DFT results

crystal  symmetry  method  remark  enthalpy of formation [eV per atom]
Sr2Cu2CoO2S2  #139  MS0  doubtful: it includes the strain energy of another functional's geometry  -1.45
TlAgMnSnI6  #146  WC  doubtful: it includes the strain energy of another functional's geometry  -0.51
In2Al2BP5  #8  SCAN+rVV10  doubtful: it includes the strain energy of another functional's geometry  -0.36
RuCoAl  #63  LDA  doubtful: it includes the strain energy of another functional's geometry  -0.16